anhydrite (CaSO4), (001) face, 10.5 Å slab by PBEsol0 → ionization potential (IP) 8.77 eV
PtSe2, free-standing 2D crystal by r²SCAN → ionization potential (IP) 6.00 eV
GeSb2Se4 in R3m, sheet, 1 layer by rev-vdW-DF2 (remark: doubtful) → ionization potential (IP) 5.84 eV
Sc2O3(0001) surface in P-3m1, No. 164, 5.5 Å slab by GGA-PBEsol → ionization potential (IP) 7.13 eV
GaSe, free-standing 2D crystal by r²SCAN → ionization potential (IP) 6.12 eV
Ge2SeTe in P2_1/m, No. 11, free-standing 2D crystal, layer number N = 1 by LDA+SOC → ionization potential (IP) 4.51 eV
Ga3P2Sb(11-20) surface in P3m1, No. 156, 6.0 Å slab by LDA → ionization potential (IP) 5.29 eV
cubic CdTe(110) surface in F-43m, No. 216, 9.2 Å slab by revPBE → ionization potential (IP) 5.18 eV; vs expt.: ionisation energy = 5.78 eV ((110) face, photothreshold)
In2GaAs2Sb(11-20) surface in P3m1, No. 156, 4.3 Å slab by WC → ionization potential (IP) 5.04 eV
HfZr2SnS8 in Cm, sheet, 2 layers by LDA → ionization potential (IP) 6.55 eV
Sn2Pt2Se3S5, free-standing 2D crystal by rev-vdW-DF2 (remark: doubtful) → ionization potential (IP) 5.89 eV
Cs4PF(100) surface in Pmn2_1, No. 31, 5.7 Å slab by WC → ionization potential (IP) 0.48 eV
AlGaAs2(010) surface in Cm, No. 8, 4.0 Å slab by rSCAN → ionization potential (IP) 5.93 eV
Li5NCl2 in R-3m, (11-20) surface, 7.2 Å film by HSE06 → ionization potential (IP) 4.15 eV
K4BePAs(11-20) surface in R3m, No. 160, 5.7 Å slab by LDA → ionization potential (IP) 1.70 eV
InAlB2Sb4 in Cm, (010) surface, 10.1 Å film by GGA-PBEsol → ionization potential (IP) 4.54 eV
rhombohedral CrBr3, free-standing 2D crystal, 2-layer by HSEsol → ionization potential (IP) 7.51 eV
1T-SnSe2, free-standing 2D crystal, 2-layer by LDA → ionization potential (IP) 6.10 eV
CdZnSe2(010) surface in Cm, No. 8, 4.1 Å slab by GGA-PBEsol → ionization potential (IP) 5.95 eV
ZrO2, thin film exposing the (001) face, roughly 8 Å in thickness, outermost Zr sites occupied by Hf by GGA-PBEsol → ionization potential (IP) 5.35 eV
wurtzite MgTe(11-20) surface in P6_3mc, No. 186, 16.0 Å slab by r²SCAN → ionization potential (IP) 6.19 eV
B2CS, free-standing 2D crystal by GGA-PBEsol (remark: doubtful) → ionization potential (IP) 4.88 eV
GaInAsBi in P3m1, (11-20) surface, 6.5 Å film by GGA-PBEsol → ionization potential (IP) 4.64 eV
2H-WSSe in P63mc, sheet, 3 layers by LDA (remark: doubtful) → ionization potential (IP) 4.05 eV